Computed values

When Li2MgMn3O8 [R-3m, #166] (-0.8% biaxial strain in the (0001) plane) is calculated with CHGNet 0.3.0 (machine-learned potential), the average volume per atom is 10.2 Å³ per atom.

When BiSbSeTe2 [C2/m, #12] (+3% biaxial strain in the (100) plane, other dimensions held) is calculated with PET-MAD-S 1.6+D3(BJ) (machine-learned potential), the strain energy is 12.85 meV atom⁻¹ and the average of the two in-plane principal stresses (tension taken as positive) is 1.939 GPa.

We ran PBEsol on CrPtO2 [C2/m, #12] (+2% biaxial strain in the (010) plane) and found that its average volume per atom is 11.0 Å³ per atom.

We ran AM05 on LaScO3 [P3m1] (at 4 GPa) and found that its electron band mass is 1.05 m_e.

When TiV2NbO8 [C2/m] (+0.5% biaxial strain in the (010) plane) is calculated with PET-OMat-S (machine-learned potential), the strain energy is 0.470 meV atom⁻¹ and the average of the two in-plane principal stresses (tension taken as positive) is 1.380 GPa.

We ran HSE06@PBE on RbAgIn2Br8 [P-1, #2] (at 1 GPa) and found that its calculated direct gap Eg,dir is 2.002 eV.

When MgZn2Te3 [P3m1, #156] is calculated with PBE0, the calculated band gap is 2.79 eV.

We ran LAK on a 2D slab of BiPTa2O4S4 and found that its electron band mass is 0.72 m_e.

When SrCdOTe [Cmcm, #63] is calculated with SevenNet-l3i5 (machine-learned potential) (remark: without LO-TO splitting), the highest-frequency Γ mode without LO–TO splitting is 510 1/cm.

We ran SevenNet-l3i5 (machine-learned potential) on MgIn2GeO6 [R3, #146] and found that its G_VRH is 72.06 GPa, its VRH-averaged elastic modulus E is 185.2 GPa, its C11 is 278.1 GPa, its C12 is 124.5 GPa, its C13 is 76.42 GPa and its C33 is 206.6 GPa.

When AuCuV2Se4 [P-6m2, #187] is calculated with PBE, the crystallographic density Dx is 7.293 g/cm³, the average nearest-neighbour interatomic distance is 2.418 Å, the lattice constant a is 3.354 Å, the lattice constant c is 15.85 Å and the average Se-site bond length (4 nearest neighbors) is 2.464 Å.

When La5YO9 [P3m1, #156] (+2.4% biaxial strain in the (0001) plane) is calculated with PBE, the out-of-plane strain normal to (0001) is -2.892 %.